DFT results

Task: estimate the rev-vdW-DF2 result for CH3CH2CH2CH2(ads) on Ru(10-15) (remark: this method missed its lab check).
Answer: formation energy (against CH4(g) and H2(g)) 1.47 eV

Q: What does RPBE//rev-vdW-DF2 give for SiBr* on Si-precovered Mo(110), 14.3 Si nm⁻² (surface cell area 1.12 nm²) (remark: the same calculation in rev-vdW-DF2 missed its lab check on clean surfaces)?
A: The formation energy (against SiH4(g), HBr(g) and H2(g)) is -0.83 eV and the change in adsorption energy from the clean surface (positive if weaker) is 1.26 eV.

Task: estimate the HSE06 (relaxed in HSE06) result for a single N-for-O substitution in a low-density model of amorphous InGaZnO4 at 5.53 g/cm³ (O site whose first shell was In at 2.13, 2.16, 2.22 and 2.34 Å, electron chemical potential at the CBM, atomic chemical potentials set by ½N2 and ½O2) (remark: a learned potential made the glass; not checked against measurements, and a related check on crystals missed; one site in one model).
Answer: formation energy (charge +1) 5.66 eV, formation energy (charge 0) 4.74 eV and formation energy (charge -1) 3.72 eV